Simulation summary

Within HSE06, a missing indium atom near the interface of In$_{0.5}$Ga$_{0.5}$As coherently grown on InP(001) (distance from interface 1 into In$_{0.5}$Ga$_{0.5}$As = 5.1 Å, 4 bonds to As) (remark: one site in one model; a metastable level; this method missed its lab check) is found to have a vertical trap level above E$_{V}$ of In$_{0.5}$Ga$_{0.5}$As, charge state -1 → -2 of 0.52 eV, an ionic relaxation energy in charge state -2 after a vertical transition from charge state -1 of 0.18 eV, a vertical trap level above E$_{V}$ of In$_{0.5}$Ga$_{0.5}$As, charge state -2 → -1 of 0.18 eV, an ionic relaxation energy in charge state -1 after a vertical transition from charge state -2 of 0.16 eV and a ΔQ between the relaxed geometries of charge states -1 and -2 of 3.9 amu^½ Å.
Within HSE06, a V_In centre in the near-interface region of Al$_{2}$O$_{3}$ on cation-terminated In$_{0.5}$Ga$_{0.5}$As(001) (at a depth of 0.3 Å in In$_{0.5}$Ga$_{0.5}$As from interface 2 with Al$_{2}$O$_{3}$, bottom In$_{0.5}$Ga$_{0.5}$As(001) face with cation termination, site with bonds to 2 As and 3 O) (remark: one site in one model; one charge is only metastable; includes a wider rearrangement of the stack; not converged with the cell's size; this method missed its lab check) is found to have a vertical trap level above E$_{V}$ of In$_{0.5}$Ga$_{0.5}$As, charge state 0 → -1 of 0.33 eV, an ionic relaxation energy in charge state -1 after a vertical transition from charge state 0 of 0.47 eV and a ΔQ between the relaxed geometries of charge states 0 and -1 of 5.1 amu^½ Å.